Computed values

Q: What does r²SCAN with spin–orbit coupling give for ZnAsF$_{5}$ [C2/c]?
A: The SOC-corrected r2SCAN band gap is 5.28 eV.

Task: estimate the r²SCAN with spin–orbit coupling result for Ga$_{3}$Cl$_{7}$ [Pna2$_{1}$].
Answer: SOC-corrected r2SCAN band gap 4.38 eV